Calculated properties

Within a mean-field microkinetic model on optB88-vdW//rev-vdW-DF2 (worse than guessing on published processes), rhodium thermal ALD on Rh(111), metal precursor [RhCl(CO)₂]2, co-reactant H₂ (doses: 10 Pa for 2 s then 100 Pa for 10 s, with 5 s purges) (remark: this model missed its lab check; the model has no sink for the precursor's carbon, so any that stays limits growth; self-limited growth) is found to have a net number of Rh atoms deposited per unit area per cycle at 100 °C of 0.51 atoms/nm².